formula  symmetry  system  functional  result
SrSi2  P63mc  -  HISS+SOC  DOS within ~0.2 eV of E_F 0.088 states/eV per atom
RhBr3  C2/m  external pressure of 1 GPa  HSEsol  calculated energy band gap 2.48 eV
CaZnSi2  R-3m  -  DFT-PBEsol  mean atomic volume 19.2 Å³/atom
RbCa2Cl5  Immm  external pressure of 4.5 GPa  SCAN+rVV10  mean atomic volume 23.7 Å³/atom
γ-Si3N4  -  +0.8% [001] uniaxial strain  LAK  strain-induced change in total energy 0.743 meV/atom; uniaxial stress σ (positive in tension) 3.659 GPa
NiPt2Cu  Pmmm  -  PBEsol+DMFT  largest long-lived d-shell local moment in the paramagnetic state 0.398 Bohr magnetons; largest instantaneous d-shell magnetic moment 1.055 Bohr magnetons; QP mass enhancement 1.478
Sr2TeBr2  C2/m  -  PBEsol+D3  mean atomic volume 33.8 Å³/atom
K2PF5  I4mm  -  DFT-r2SCAN  ε(0) 7.5